Sc5Ga3N8 (space group P2/m) by GLLB-SC => calculated E$_g$ (direct) 2.659 eV
CdI2-type SiS2 (space group P-3m1), +6.75% shear strain between [0001] and [1-100] by DD-RSH-CAM => calculated E$_g$ (direct) 3.047 eV
YScAl4N6 (space group Pm) by HSEsol => calculated E$_g$ (direct) 2.380 eV
Bi2 Cs2 Pt1 (space group Cmcm, No. 63) by LC-ωPBE => calculated E$_g$ (direct) 5.102 eV
C$_2$H$_6$O$_6$ (space group P2$_1$/c, No. 14), at 6 GPa by DD-RSH-CAM => calculated E$_g$ (direct) 8.407 eV
O8 Sr3 V2 (space group C2, No. 5) by DFT-r2SCAN => calculated E$_g$ (direct) 4.204 eV [experiment: O8 Sr3 V2 (rhombohedral, R-3m): optical gap 3.85 eV (fundamental absorption boundary, optical absorption)]
O8 Si2 Sn1 Zr1 (space group I-4, No. 82), +3% biaxial strain in the (001) plane by DFT-HSE06 => calculated E$_g$ (direct) 4.419 eV, median energy of optical transitions 11.03 eV
Y4Hf3Zr3O18 (space group Cm), at 2.5 GPa by DFT-HSE06 => calculated E$_g$ (direct) 4.521 eV, directionally averaged hole effective mass (harmonic mean) 1.289 m_0